Crystal; System; Functional; Remark; Result
C on O's site with added H near the interface of amorphous Al2O3 on β-Ga2O3(-201); 0.8 Å from interface 1 on the β-Ga2O3 side; HISS; "one site in one model; a metastable level in HSE06; the same calculation in HSE06 missed its lab check"; transition level above valence band of β-Ga2O3 (0/-1) 2.96 eV
Al on Ga's site with added H near the interface of amorphous SiO2 on β-Ga2O3(-201); 2.5 Å from interface 1 on the β-Ga2O3 side; DFT (r2SCAN); "one site in one model; one charge is only metastable; its depth differs with its charge; the same calculation in HSE06 missed its lab check"; transition level above valence band of β-Ga2O3 (+2/+1) -0.37 eV